formula & symmetry & case & theory & remark & theoretical E$_g$ [eV] \\
\hline
YbAsO4 & I41/amd & - & HSE06 & 4f levels left out & 6.00 \\
W$_2$S$_3$Te & #10 & 2D slab, 3-layer-thick film & HSE06+D3 & - & 1.42 \\
U$_2$Ir$_2$In & #127 & (100) facet, d$_{slab}$ = 7.6 Å & HSE06 & - & 0.00 \\
TaCrAlC & #186 & - & HSE06 & - & 0.00 \\
Pt$_5$Cu$_4$ & #139 & (100) facet, d$_{slab}$ = 8.1 Å & r²SCAN+D3(BJ)-ATM & - & 0.00 \\
Mg2Ir2LiZn3 & C222 & - & PBEsol & - & 0.00 \\
Lu$_3$Ru$_2$Ge$_3$ & #63 & (010) facet, d$_{slab}$ = 10.5 Å & PBEsol & - & 0.00 \\
barium sulfate (BaSO$_4$) & #62 & (001) facet, d$_{slab}$ = 7.1 Å & HSE06 & - & 6.77 \\
Bi$_4$Te$_4$SeS & #10 & - & HSE06+D3(BJ) & - & 0.75 \\
MgCuInTe$_3$ & #8 & (010) facet, d$_{slab}$ = 8.9 Å & HSE06 & - & 2.09 \\
V$_2$CrS$_6$ & #12 & 2D slab, layer number N = 1 & r²SCAN+D3(BJ) & - & 0.00 \\
MgLaNO & #29 & - & HSE06 & - & 2.54 \\